Calculated properties

strained cells' levels (r2SCAN, without spin-orbit coupling) gives AgMg$_2$InSe$_4$ (space group Cm) a deformation potential constant E$_1$ for electrons of 2.8 eV.